First-principles data

Formula, Case, Method, Remark, Stable charge state at the VBM of Si0.75Ge0.25 [e], Thermodynamically stable charge state at E_F = E_CBM in Si0.75Ge0.25 [e]
Si0.75Ge0.25(001)/SiO2 interface with Si0.75Ge0.25 pseudomorphically strained to Si, "Si dangling bond (backed by two Si and one Ge, a centre of the Pb family) with B in place of the Si near the interface, 0.9 Å from interface 1 on the Si0.75Ge0.25 side", TASK, one site in one model; shallow levels aren't counted, 0.00, -1
S on Si's site with added H near the interface of pseudomorphic Si0.75Ge0.25 on Si(001), 3.4 Å into the Si from interface 1, HISS, one site in one model; shallow levels aren't counted, 1, 0.00